crystal; space group; case; theory; remark; result
monoclinic HfO2; -; Ta_Hf–Sn_Hf, net spin 1 μB at charge 0 and 0 μB at charge -1; HSE06; "one charge is never the lowest (negative U); such barriers missed their lab check, and real ones can be far lower"; "classical barrier for electron capture at charge state 0 (configuration-coordinate diagram) 0.11 eV; Marcus activation energy for electron capture by the defect in charge state 0 0.08 eV"
rutile TiO2; -; point defect Os_Ti, net spin 0 μB at charge +4 and 1 μB at charge +3; DD-r²SCAN; "an unsure charge correction; depends on the cell's size; from an extrapolated curve; such barriers missed their lab check, and real ones can be far lower"; classical barrier for electron capture at charge state +4 (configuration-coordinate diagram) 1.23 eV
hexagonal GaN; -; N_i–In_Ga, net spin 2 μB at charge +1 and 1 μB at charge 0, in a metastable form at charge 0; r2SCAN; "the pair isn't bound at some charges; from an extrapolated curve; such barriers missed their lab check, and real ones can be far lower"; classical h⁺ capture barrier (CCD curve crossing, q_initial = 0) 0.07 eV
beta-Ga2O3; C2/m; Mo on Ga's site, on the Ga site with 4 O neighbours at a mean 1.84 Å, net spin 0 μB at charge +3 and 1 μB at charge +2, in a metastable form at charge +2; HISS; such barriers missed their lab check, and real ones can be far lower; "classical barrier for electron capture at charge state +3 (configuration-coordinate diagram) 0.93 eV; Marcus activation energy for electron capture by the defect in charge state +3 0.67 eV"
zinc-blende SiC; -; point defect Si_i, net spin 0 μB at charge +4 and 1 μB at charge +3; HISS; "from an extrapolated curve; such barriers missed their lab check, and real ones can be far lower"; classical barrier for electron capture at charge state +4 (configuration-coordinate diagram) 0.97 eV
w-AlN; -; V_Al–C_N, net spin 1 μB at charge +3 and 0 μB at charge +2; r2SCAN; "it has rearranged away from the named sites; the same atoms are lower as another defect; an unsure charge correction; such barriers missed their lab check, and real ones can be far lower"; "classical h⁺ capture barrier (CCD curve crossing, q_initial = +2) 0.06 eV; activation barrier for capture of a hole at charge +2, Marcus model 0.07 eV"
MgO; Fm-3m; point defect Pb_Mg, net spin 1 μB at charge +1 and 0 μB at charge 0; HISS; such barriers missed their lab check, and real ones can be far lower; "classical barrier for electron capture at charge state +1 (configuration-coordinate diagram) 1.31 eV; Marcus activation energy for electron capture by the defect in charge state +1 1.47 eV; classical h⁺ capture barrier (CCD curve crossing, q_initial = 0) 1.46 eV; activation barrier for capture of a hole at charge 0, Marcus model 1.11 eV"
c-BN; -; point defect V_N, net spin 1 μB at charge 0 and 0 μB at charge -1; HISS; "a lower electronic state was found; from an extrapolated curve; such barriers missed their lab check, and real ones can be far lower"; classical h⁺ capture barrier (CCD curve crossing, q_initial = -1) 2.37 eV